Simulation summary

We ran r²SCAN on Nb4GaC3 (P63/mmc) and found that its crystal density is 7.69 g/cm3, its energy relative to the most stable decomposition products is -14 meV/atom, its cohesive energy is 7.09 eV/atom and its density of states at the Fermi level is 0.28 per eV per atom.

We ran r²SCAN on W3In (P4/nmm) and found that its crystal density is 15.77 g/cm3, its energy relative to the most stable decomposition products is 241 meV/atom, its cohesive energy is 6.33 eV/atom and its density of states at the Fermi level is 0.53 per eV per atom.

When TiAgAu2P5 (Pm) is calculated with r²SCAN+rVV10, the crystal density is 7.54 g/cm3, the energy relative to the most stable decomposition products is 97 meV/atom, the cohesive energy is 4.01 eV/atom and the density of states at the Fermi level is 0.24 per eV per atom.

We ran r²SCAN on Zr5Al3C2 (I4/mmm) and found that its crystal density is 5.32 g/cm3, its energy relative to the most stable decomposition products is 205 meV/atom, its cohesive energy is 5.98 eV/atom and its density of states at the Fermi level is 0.37 per eV per atom.

We ran r²SCAN on Hf2TiN4 (C2/m) and found that its crystal density is 9.81 g/cm3, its energy relative to the most stable decomposition products is 55 meV/atom, its cohesive energy is 6.99 eV/atom and its density of states at the Fermi level is 0.03 per eV per atom.

When Hf5Nb3 (Pmma) is calculated with PBEsol, the crystal density is 12.10 g/cm3 and the density of states at the Fermi level is 0.97 per eV per atom.

We ran r²SCAN on Y2Cr3Sn5 (Pmmn) and found that its crystal density is 6.88 g/cm3, its energy relative to the most stable decomposition products is 59 meV/atom, its cohesive energy is 3.83 eV/atom and its density of states at the Fermi level is 0.41 per eV per atom.

When ZnRh2SiS6 (Cm) is calculated with r²SCAN+rVV10, the crystal density is 4.65 g/cm3, the energy relative to the most stable decomposition products is 11 meV/atom and the cohesive energy is 4.39 eV/atom.